Computed values

diffusion of the Al vacancy along the coincidence interface of IrAl(110) with O-terminated α-quartz SiO2(0001) (near-coincidence 10:6 cell, rotated through 0°, SiO2 layer under 1.4% and -0.6% in-plane strain) was studied in RPBE (remark: the same calculation in r2SCAN missed its lab check; an idealized interface), where its segregation energy referenced to the identical defect in bulk IrAl (negative values favor segregation) equals 1.43 eV.
substitutional Mn–V_Al pair diffusion along the Σ3 (111)[1-10] symmetric tilt grain boundary in CsCl-type IrAl was studied in r²SCAN (remark: not checked against measurements), where its segregation energy referenced to the identical defect in bulk IrAl (negative values favor segregation) equals 1.83 eV.